First-principles data

Compound	Symmetry	Case	experimental value	Functional	Result
rhombohedral HfAl<sub>8</sub>C<sub>7</sub>	R-3m	-	-	r²SCAN	ρ<sub>calc</sub> 4.29 g/cm^3; ΔE vs. competing phases 9 meV atom⁻¹; crystal binding energy relative to isolated atoms 5.85 eV/atom
monoclinic Na<sub>2</sub>Ge<sub>2</sub>O<sub>5</sub>	P2<sub>1</sub>/c	-	-	r²SCAN	ρ<sub>calc</sub> 3.55 g/cm^3; ΔE vs. competing phases 17 meV atom⁻¹; crystal binding energy relative to isolated atoms 4.58 eV/atom
Na2O2	P-62m	-	density 2.55 g/cm³ (hexagonal)	r²SCAN	ρ<sub>calc</sub> 2.67 g/cm^3; ΔE vs. competing phases -72 meV atom⁻¹; crystal binding energy relative to isolated atoms 3.16 eV/atom
triclinic Tl<sub>4</sub>Al<sub>2</sub>SiTe<sub>2</sub>S<sub>5</sub>	P-1	-	-	r²SCAN	ρ<sub>calc</sub> 5.22 g/cm^3; ΔE vs. competing phases 31 meV atom⁻¹; crystal binding energy relative to isolated atoms 3.58 eV/atom
rhombohedral CoZr<sub>2</sub>PTe<sub>2</sub>	R-3m	-	-	r²SCAN	ρ<sub>calc</sub> 6.99 g/cm^3; ΔE vs. competing phases 150 meV atom⁻¹; crystal binding energy relative to isolated atoms 4.95 eV/atom; electronic DOS g(E<sub>F</sub>) 0.37 per eV per atom
orthorhombic CrB	-	-	density 6.2 g/cm³ (single crystal)	r²SCAN	ρ<sub>calc</sub> 6.30 g/cm^3; crystal binding energy relative to isolated atoms 5.24 eV/atom; electronic DOS g(E<sub>F</sub>) 0.528 per eV per atom
CsSc3O5	Amm2	-	-	r²SCAN	ρ<sub>calc</sub> 4.13 g/cm^3; crystal binding energy relative to isolated atoms 6.37 eV/atom
rhombohedral CaYZnSbTe<sub>2</sub>	R-3m	-	-	r²SCAN	ρ<sub>calc</sub> 5.09 g/cm^3; ΔE vs. competing phases 64 meV atom⁻¹; crystal binding energy relative to isolated atoms 3.69 eV/atom
CrRuRh2InAs12	P-1	-	-	r²SCAN	ρ<sub>calc</sub> 7.19 g/cm^3; ΔE vs. competing phases 57 meV atom⁻¹; crystal binding energy relative to isolated atoms 3.73 eV/atom; electronic DOS g(E<sub>F</sub>) 0.05 per eV per atom
trigonal K<sub>4</sub>La<sub>10</sub>Te<sub>11</sub>	P-3m1	spin polarization neglected	-	r2SCAN+rVV10	ρ<sub>calc</sub> 5.00 g/cm^3; crystal binding energy relative to isolated atoms 4.54 eV/atom; electronic DOS g(E<sub>F</sub>) 0.60 per eV per atom
orthorhombic Zr<sub>2</sub>ON<sub>2</sub>	Pnma	-	-	GGA-PBEsol	ρ<sub>calc</sub> 6.80 g/cm^3; ΔE vs. competing phases 50 meV atom⁻¹; electronic DOS g(E<sub>F</sub>) 0.03 per eV per atom
C40 VSi<sub>2</sub>	-	-	density 4.5 g/cm³ (hexagonal)	r²SCAN	ρ<sub>calc</sub> 4.75 g/cm^3; ΔE vs. competing phases -115 meV atom⁻¹; crystal binding energy relative to isolated atoms 5.13 eV/atom; electronic DOS g(E<sub>F</sub>) 0.52 per eV per atom
monoclinic Ti<sub>8</sub>O<sub>15</sub>	C2/m	-	-	r²SCAN	ρ<sub>calc</sub> 4.02 g/cm^3; ΔE vs. competing phases 12 meV atom⁻¹; crystal binding energy relative to isolated atoms 6.77 eV/atom; electronic DOS g(E<sub>F</sub>) 0.14 per eV per atom
monoclinic K<sub>2</sub>Ti<sub>2</sub>O<sub>5</sub>	C2/m	-	-	r2SCAN+rVV10	ρ<sub>calc</sub> 3.05 g/cm^3; ΔE vs. competing phases 12 meV atom⁻¹; crystal binding energy relative to isolated atoms 5.83 eV/atom
orthorhombic CuCoVO<sub>4</sub>	Cmcm	-	-	r2SCAN+U	ρ<sub>calc</sub> 5.12 g/cm^3; ΔE vs. competing phases 22 meV atom⁻¹
monoclinic KBa<sub>7</sub>V<sub>4</sub>O<sub>16</sub>TeI	Cm	-	-	r²SCAN	ρ<sub>calc</sub> 4.53 g/cm^3; crystal binding energy relative to isolated atoms 5.67 eV/atom